Q: What does r2SCAN+U give for Ba2MnTiO6 (R-3m, No. 166) (at 300 K)?
A: The lattice thermal conductivity is 5.4 W/(m K), the isotopically pure lattice thermal conductivity is 5.4 W/(m K), the lattice thermal conductivity in 100 nm grains is 3.7 W/(m K), the lattice thermal diffusivity is 2.1 mm²/s, the isochoric heat capacity is 2.53 MJ/(m³ K) and the heat capacity weighted anharmonic linewidth percent of frequency is 2.0.

Task: estimate the r2SCAN result for SrCuF4 (I4/mcm, No. 140) (at 300 K).
Answer: lattice thermal conductivity (a) 3.6 W/(m K), lattice thermal conductivity (b) 3.6 W/(m K) and lattice thermal conductivity (c) 3.7 W/(m K)